r²SCAN+rVV10 gives a neutral S atom on C's site in unterminated diamond(001) surface in its 2×1 reconstruction (slab model with a 1.01 nm² lateral cell) (remark: a carrier lies partly on the slab's underside; the reference's carrier lies at the surface, so it depends on that one's depth) a Bader charge of S in the top atomic layer of 0.32 e.